Simulation summary

Calculations on a neutral Ba_{i} center in SrBaGeO4 (P2_1/m) (28-atom supercell, referenced to the pure elements) with PBEsol yield a formation energy of 0.85 eV.
With HSE06, we obtain for the AlAuTa2(100) surface (I4/mmm) (5.8 Å thick film) a work function of 4.14 eV.
With PET-MAD-S 1.6+D3(BJ) (machine-learned potential), we obtain for an I_{S} center (site 6 of 7) in W4S7Te (Pm) (1 in every 28 substituted) a substitution energy of 1.85 eV.
With PBEsol, we obtain for As substituting for S (next to 1 Mo and 2 W) in a sheet of WMoS2Te2 (1 in 12) a substitution energy of 1.95 eV.
Calculations on a Nb_{Cu} center in rhombohedral CuLaO3 (1 in every 8 substituted) with HSE06 (remark: doubtful: a missing or small moment may come from starting with too little spin, or none) yield a density of states within about 0.4 eV of the Fermi level of 0.069 states/eV per atom.
With r²SCAN, we obtain for a Lu_{Y} center (16-fold site) in Al7Zn2Y3 (C2/m) (1 in every 9 substituted) a density of states within about 0.4 eV of the Fermi level of 0.331 states/eV per atom.
Calculations on the (10-11) surface of PtAg (R-3m) (7.2 Å film) with HSE06 yield a calculated band gap of 0.00 eV.
With PBEsol, we obtain for the MnBaP2S8(10-10) surface (P-3) (10.0 Å thick film) a net magnetic moment of 0.25 μB/atom.
With rVV10, we obtain for TaHf2S4Se2 (P-1) a density of states within about 0.4 eV of the Fermi level of 0.320 states/eV per atom.
Calculations on a sheet of Sn4TiS9Se (Cm) (1-layer) with rVV10 yield a cleavage energy of 0.35 J/m2.
Calculations on a Nb_{Ti} center in Ti2Hf3Sb3 (P6_3/mcm) (12.5% Nb substitution) with HSE06 yield a density of states within about 0.4 eV of the Fermi level of 0.607 states/eV per atom.
Calculations on a neutral O_{i} center in TaTiVO6 (P4_2nm) (36-atom supercell) with HSE06 (remark: doubtful: the result may owe much to the strain of another method's geometry) yield a calculated widest gap near the Fermi level of 1.317 eV and a calculated gap between filled and empty levels of 0.664 eV.